ScNaFr$_2$Br$_2$Cl$_4$ (I4/mmm, #139) / AM05 / volume per atom 32 Å³/atom